Computed values

compound  symmetry  case  functional  remark  result  experiment
MoNiSi  -  (110)-cut slab, thickness ≈ 10 Å, indices referred to the ordered cell, V substituted for the outermost Mo  PBE  -  workfunction 4.59 eV  -
Sc2OSeTe  R3m  (11-20) surface, 3.7 Å film  PBEsol  -  surface energy 0.54 J m⁻²  -
zinc-blende BP  -  -  HSE06@PBE  -  calculated width of the largest electronic gap close to E_F 2.079 eV; calculated gap between the highest occupied and lowest unoccupied levels 2.079 eV  band gap = 2.0 eV (zinc blende)
InSb  -  (110)-cut slab, roughly 12 Å in thickness, outermost Sb sites occupied by P  PBEsol  -  electron affinity 4.52 eV  -
pyrite-type MgTe2  Pa-3, cubic  As-for-Te substitution (As(Te)), site fraction 1/16  r2SCAN  doubtful: it includes the strain energy of another functional's geometry  substitutional energy 1.33 eV  -
portlandite (CaH2O2)  -  2D slab, 4L  PBE+D3(BJ)  -  calculated bandgap 3.66 eV  -
Zr4GaAl3  Pmmm, orthorhombic  -  PBE  -  formation energy -0.46 eV per atom  -
Sc2AlN3  C2/m, monoclinic  -  B3LYP  -  calculated bandgap 2.00 eV  -
Hf6C5  C2/m, monoclinic  (110) facet, 9.4 Å thin film  PBEsol  -  workfunction 2.41 eV  -
orthorhombic perovskite CdSnO3  -  (001) facet, 5.5 Å thin film  PBEsol  -  surface energy 1.18 J m⁻²  -
Sc3Ta3Al2N2  Amm2, orthorhombic  In-for-Al substitution (In(Al)) (11-fold site), site fraction 1/6  PBEsol  -  substitutional energy 0.08 eV  -
CoNiGeSi  Pmm2  -  PBE  -  density of electronic states g(E) within roughly 0.2 eV on either side of the Fermi level 0.538 states/eV per atom; mean Fermi velocity ⟨v_F⟩ 3.146 10⁵ m/s; Voigt–Reuss–Hill shear modulus 49.30 GPa; VRH Young's modulus 134.4 GPa; Poisson's ratio (Hill) 0.364; polycrystalline longitudinal elastic wave velocity v_l 5.576 km/s  -
Y3InAs2Br6  Fmmm  -  WC  -  formation energy -1.33 eV per atom  -
BiCuSeO  P4/nmm, tetragonal  -  HSE06  -  calculated minimum direct band gap 1.470 eV  -
NaCuSe  Cmme, orthorhombic  Sb-for-Se substitution (Sb(Se)), biaxial ε_∥ = +0.8% on (110), 25% Sb  PBE  -  unit-cell edge length a 5.946 angstrom; unit cell dimension b 5.853 angstrom; unit cell dimension c 6.953 angstrom; ⟨d⟩ from the doped site to its 4 NNs 2.605 angstrom; relative change in mean atomic volume 3.224 %  -
BAlNP  R3m, rhombohedral  (11-20) facet, 4.7 Å thin film  HSE06@PBE  -  calculated bandgap 1.39 eV  -